Calculations on ZrNbNi2 (Pm) (-3.6% uniaxial strain along [010]) with PBEsol+SOC yield a calculated band gap of 0.00 eV.

With PBEsol, we obtain for MgZr₂As₃Cl (P4/mmm, #123) a density of states within about 0.2 eV of the Fermi level of 0.322 states/eV per atom, a shear modulus (Hill average) of 44.51 GPa, a Young's modulus (Hill average) of 113.9 GPa, an elastic constant C11 of 142.6 GPa, an elastic constant C12 of 90.99 GPa and an elastic constant C13 of 28.24 GPa.

Calculations on VSiC₂ (P3m1, #156) with PBE yield an energy of formation of 0.06 eV/atom.

With PET-MAD-S 1.6 (machine-learned potential), we obtain for Y₃Sc₂GaN₆ (Cm, #8) a lowest optical phonon at the zone centre (negative if imaginary) of 72.09 cm⁻¹.

Calculations on GaAlAs2 (P3m1) with LDA yield an energy of formation of -0.39 eV/atom.

With rev-vdW-DF2, we obtain for CoFeSe₂ (P4̄m2, #115) an energy of formation of -0.30 eV/atom.

With PET-OMAD-S (machine-learned potential), we obtain for ordered AlP₀.₅Sb₀.₅ (R3m, #160) (under biaxial strain of -1% in the (101̄0) plane) a lowest optical phonon at the zone centre (negative if imaginary) of 67.38 cm⁻¹.

Calculations on Ti₅CN₄ (R3̄m, #166) (-3% (112̄0) biaxial strain, out-of-plane dimension fixed) with GFN1-xTB (tight binding) yield an energy relative to the unstrained cell of 30.58 meV/atom and a mean in-plane stress, positive in tension of -19.24 GPa.

With HSE06+D3(BJ)-ATM, we obtain for Hg6S4SeTe (P3m1) a calculated band gap of 0.00 eV.

With MACE-MPA-0 (machine-learned potential), we obtain for ordered Cd₀.₂₅Zn₀.₇₅O (Amm2, #38) a volume of 13.5 Å³/atom.

With vdW-DF2, we obtain for Al2GaAs3 (Imm2) a calculated smallest direct gap of 1.510 eV.

Calculations on ordered Ge₀.₂₅Si₀.₇₅ (P3m1, #156) (ε_[0001] = +1.6%, uniaxial) with GFN1-xTB (tight binding) yield an energy relative to the unstrained cell of 2.547 meV/atom and a uniaxial stress, positive in tension of 2.241 GPa.